First-principles data

| Crystal | Space group | Case | Functional | Remark | Result |
|---|---|---|---|---|---|
| baddeleyite-type hafnium dioxide | - | cobalt substitutional on hafnium (CoHf), charge +2, spin 3/2, about C1 symmetry, nucleus: O with 1 Co at 1.90 Å and 3 Hf at 2.17 to 2.29 Å, 1.9 Å from the atom with the most spin | HSE | a lower, rearranged state exists; the ground state is unsure | isotropic hyperfine parameter a for ¹⁷O 2.94 MHz; ¹⁷O dipolar hyperfine coupling T (A∥ = a_iso + 2T) 3.56 MHz; nuclear quadrupole coupling constant of ¹⁷O -6.33 MHz; EFG asymmetry parameter η 0.13; net spin within the atom's Voronoi cell -0.073 electrons; s-orbital spin population in the atom's PAW sphere -0.002 electrons |
| quartz (silicon dioxide) | P3221, trigonal | complex of a carbon substitutional on oxygen and a tin substitutional on silicon (CO–SnSi), charge +1, spin 1/2, about C1 symmetry, nucleus: O with 1 Si at 1.61 Å and 1 Sn at 1.97 Å, 2.83 Å from the atom with the most spin | r2SCAN on HSE06 geometries | this charge is never the stable one; in a test radical the isotropic part was over 25% off the all-electron value | isotropic hyperfine parameter a for ¹⁷O -11.4 MHz; ¹⁷O dipolar hyperfine coupling T (A∥ = a_iso + 2T) -0.65 MHz |